DFT results

r2SCAN-L run on RuPd2NiSi4 (Pm), +1% uniaxial strain along [010], other dimensions held finished: density of states within about 0.2 eV of the Fermi level = 0.251 states/eV per atom